First-principles data

- NaLiGa2Te4 in I-4, pair: Li Na: a learned potential cost of the cheapest exchange of two atoms by a learned potential, in cells that it relaxed and DFT didn't -0.10 eV, height of the lowest other order in the smallest cells, or in any if it lies clearly below the crystal, by a learned potential, in cells that it relaxed and DFT didn't -9 meV per atom
- tetragonal MnV2O4 in I4_1/a, pair: Mn V: a learned potential cost of the cheapest exchange of two atoms by a learned potential, in cells that it relaxed and DFT didn't 0.98 eV, height of the lowest other order in the smallest cells, or in any if it lies clearly below the crystal, by a learned potential, in cells that it relaxed and DFT didn't 74 meV per atom